DFT results

## Cu₂NiV₂O₈ (C2/m, no. 12)
r2SCAN+U results
net spin moment: 0.00 μ_B/atom

## TiNbSn₂ (P2/m, no. 10)
DFT (r2SCAN) results
remark: the magnetic order is undecided
net spin moment: 0.00 μ_B/atom

## WFeBi₂ (Cm, no. 8)
r2SCAN+rVV10 results
remark: the magnetic order is undecided
net spin moment: 0.64 μ_B/atom

## SrIn₂RuO₆ (P6₃, no. 173)
DFT (r2SCAN) results
remark: the magnetic order is undecided
net spin moment: 0.20 μ_B/atom

## BaFeTe₃ (Aea2, no. 41)
DFT (r2SCAN) results
net spin moment: 0.00 μ_B/atom

## HfTi₃O₅ (Imm2, no. 44)
r2SCAN+U results
remark: the magnetic order is undecided
net spin moment: 0.07 μ_B/atom

## Ta₃Mo₃C (Fd-3m, no. 227)
DFT (r2SCAN) results
net spin moment: 0.00 μ_B/atom

## PtAu2O5 (P21/c)
r2SCAN+rVV10 results
net spin moment: 0.00 μ_B/atom

## YCu₂Si (P2₁/m, no. 11)
DFT (r2SCAN) results
net spin moment: 0.00 μ_B/atom

## Ho₂CrO₅ (Pnma, no. 62)
r2SCANh results
remark: 4f moments left out
net spin moment: 0.00 μ_B/atom

## TiTaN₃ (Amm2, no. 38)
DFT (r2SCAN) results
net spin moment: 0.00 μ_B/atom

## Y₂Cr₃Sn₅ (Cmcm, no. 63)
DFT (r2SCAN) results
remark: the magnetic order is undecided
net spin moment: 0.00 μ_B/atom